wurtzite AlN (P6_3mc), Ti_Al-Si_Al associate, charge -1, spin 3/2, about C1 symmetry, nucleus: Al with 4 N at 1.85 to 1.91 Å, 5.24 Å from the atom with the most spin by DD-PBE0 on HSE06 geometries -> aluminum-27 nuclear quadrupole coupling eQV_zz/h -3.36 MHz, Voronoi spin population of the atom 0.017 electrons